{"compound": "cubic FeBe₄Ge", "space_group": "#216", "method": "r2SCAN meta-GGA", "compression modulus [GPa]": 161}
{"compound": "monoclinic BaCaTaN₃", "space_group": "#14", "method": "r2SCAN meta-GGA", "compression modulus [GPa]": 78}
{"compound": "monoclinic Pd₅Au₇", "space_group": "#12", "method": "r2SCAN meta-GGA", "compression modulus [GPa]": 167}
{"compound": "tetragonal K₃Tc₄O₁₂", "space_group": "#123", "method": "r²SCAN+rVV10", "compression modulus [GPa]": 214}
{"compound": "orthorhombic sodium iron phosphate", "space_group": "#33", "method": "r²SCAN+U", "compression modulus [GPa]": 52}
{"compound": "trigonal Ge₃₁Si", "space_group": "#156", "method": "r2SCAN meta-GGA", "compression modulus [GPa]": 72}
{"compound": "ZnBe4Se5", "space_group": "I-4m2", "method": "r2SCAN meta-GGA", "compression modulus [GPa]": 77}
{"compound": "FeNi4", "space_group": "I4/m", "method": "r2SCAN meta-GGA", "compression modulus [GPa]": 211}
{"compound": "trigonal LiTi₈C₇O₂", "space_group": "#164", "method": "r2SCAN meta-GGA", "compression modulus [GPa]": 216}
{"compound": "CaNi5O10", "space_group": "C2/m", "method": "r2SCAN meta-GGA", "compression modulus [GPa]": 91}
{"compound": "Ta₆Fe₇ μ phase", "method": "r2SCAN meta-GGA", "compression modulus [GPa]": 194}
{"compound": "orthorhombic YScSi₂O₄N₂", "space_group": "#61", "method": "r2SCAN meta-GGA", "compression modulus [GPa]": 155}